formula; space group; case; method; result
B4 ZnO; -; Mn substitutional on Zn (Mn_Zn), charge +2, spin 3/2, about Cs symmetry, nucleus: Zn with 4 O at 1.93 to 2.04 Å, 3.33 Å from the atom with the most spin, mean of 2 alike; PBEsol on HSE06 geometries; "quadrupole coupling eQVzz/h of ⁶⁷Zn 17.2 MHz; net spin on the atom (in its Voronoi cell) 0.013 electrons"
InGaZnO4; P2/m; Ir on Ga's site, Ga and Zn ordered in rows, charge +1, spin 1/2, about Cs symmetry, nucleus: Zn with 4 O at 1.95 to 2.05 Å, 3.45 Å from the atom with the most spin, mean of 2 alike; HSE06; "quadrupole coupling eQVzz/h of ⁶⁷Zn 16.2 MHz; field-gradient asymmetry η 0.49; net spin on the atom (in its Voronoi cell) 0.006 electrons; net s spin on the atom (in its PAW sphere) 0.002 electrons; net p spin on the atom (in its PAW sphere) 0.003 electrons; net d spin on the atom (in its PAW sphere) 0.003 electrons"